Computed values

Within r2SCAN, Ta₅Sb₄ in #87 is found to have a ħω_p,a of 2.8 eV and a c-axis plasma frequency of 3.2 eV.
lithium tellurate in #91 (T = 600 K) was studied in r2SCAN, where its median MFP of heat-carrying phonons equals 18 nm, its median phonon group velocity (heat-carrying modes) equals 2.8 km s⁻¹ and its median relaxation time τ of the heat carriers equals 5.5 ps.
Within r2SCAN, CdZn3O4 in P3m1 (at 300 K) is found to have a frequency at which the normalised accumulated lattice thermal conductivity reaches 50% of 76 1/cm and a frequency at which the normalised accumulated lattice thermal conductivity reaches 90% of 166 1/cm.
calcium nitride bromide in #166 was studied in r2SCAN, where its high-frequency edge of the phonon DOS equals 502 1/cm, its highest zone-centre LO frequency equals 501 1/cm, its average phonon frequency equals 219 1/cm, its Debye temperature θD from the average phonon frequency equals 421 K, its largest gap in the phonon spectrum equals 0 1/cm and its phonon zero-point energy EZP equals 40.8 meV per atom.
ScP₅ in #11 (T = 600 K) was studied in r2SCAN, where its phonon thermal conductivity (κph) equals 4.7 W m⁻¹ K⁻¹, its lattice thermal conductivity κl in the absence of isotopic disorder equals 4.7 W m⁻¹ K⁻¹, its lattice thermal conductivity at a grain size of 100 nm equals 3.7 W m⁻¹ K⁻¹, its lattice thermal diffusivity (D_lat) equals 2.2 mm²/s, its ρc_v equals 2.11 MJ/(m³ K) and its anharmonic linewidth/frequency (heat-capacity-weighted, %) equals 2.0.
Within r2SCAN, LiCu(SO4)F in C2/c is found to have a Li root mean square displacement (1D RMSD) at 0 K of 0.100 angstrom, a Cu root mean square displacement (1D RMSD) at 0 K of 0.045 angstrom, a S root mean square displacement (1D RMSD) at 0 K of 0.042 angstrom, an O root mean square displacement (1D RMSD) at 0 K of 0.063 angstrom and a F root mean square displacement (1D RMSD) at 0 K of 0.064 angstrom.
BaY2ZnO5 in Pnma (at 600 K) was studied in r2SCAN, where its κL along a in a single 100 nm grain equals 1.7 W m⁻¹ K⁻¹, its b-axis κph within one 100 nm crystallite equals 2.1 W m⁻¹ K⁻¹ and its c-axis κph within one 100 nm crystallite equals 1.6 W m⁻¹ K⁻¹.
Within r2SCAN with spin–orbit coupling, free holes in Nb₂SrKO₆F in #71 is found to have an absolute Seebeck coefficient S(T = 900 K) at doping level N = 1e+18 cm⁻³ of 718 μV/K, an absolute Seebeck coefficient S(T = 900 K) at doping level N = 1e+19 cm⁻³ of 520 μV/K, an absolute Seebeck coefficient S(T = 900 K) at doping level N = 1e+20 cm⁻³ of 323 μV/K and an absolute Seebeck coefficient S(T = 900 K) at doping level N = 1e+21 cm⁻³ of 132 μV/K.
Cu2ZnSiTe2Se2 in Fmm2 was studied in r2SCAN with spin–orbit coupling (remark: The undoped crystal's own electrons and holes change the coefficient by 10 μV/K or more up to 10¹⁹ per cm³ at 600 K and up to 10¹⁹ at 900 K, and the second set's often at heavier doping and lower temperature too. Those values, of which some even have their sign reversed, hang on the gap, and on giving electrons and holes the same relaxation time. r2SCAN usually makes a gap too narrow. HSE06 gives these bands a gap of 0.85 eV), where its Seebeck coefficient at zero doping and 300 K with 1/τ(E) ∝ DOS(E) equals -337 μV/K, its Seebeck coefficient at zero doping and 600 K with 1/τ(E) ∝ DOS(E) equals -251 μV/K and its Seebeck coefficient at zero doping and 900 K with 1/τ(E) ∝ DOS(E) equals -199 μV/K.
Within r2SCAN, Ba2Mg2B2TeO10 in Cmce (at 600 K) is found to have a third-order anharmonic force in classically sampled thermal configurations as a percent of the harmonic force of 20, a four-phonon scattering as a percentage of all scattering of heat-carrying phonons of 29 and a percentage of lattice thermal conductivity from wave-like tunnelling of 32.
Holes in Ba2OsH6 in Fm-3m was studied in r2SCAN with spin–orbit coupling, where its absolute Seebeck coefficient S(T = 900 K) at doping level N = 1e+18 cm⁻³ equals 779 μV/K, its absolute Seebeck coefficient S(T = 900 K) at doping level N = 1e+19 cm⁻³ equals 580 μV/K, its absolute Seebeck coefficient S(T = 900 K) at doping level N = 1e+20 cm⁻³ equals 382 μV/K and its absolute Seebeck coefficient S(T = 900 K) at doping level N = 1e+21 cm⁻³ equals 185 μV/K.
Within r2SCAN with spin–orbit coupling, holes in CsAuTe in Pmma is found to have an absolute Seebeck coefficient S(T = 600 K) at doping level N = 1e+18 cm⁻³ of 584 μV/K, an absolute Seebeck coefficient S(T = 600 K) at doping level N = 1e+19 cm⁻³ of 388 μV/K, an absolute Seebeck coefficient S(T = 600 K) at doping level N = 1e+20 cm⁻³ of 206 μV/K and an absolute Seebeck coefficient S(T = 600 K) at doping level N = 1e+21 cm⁻³ of 71 μV/K.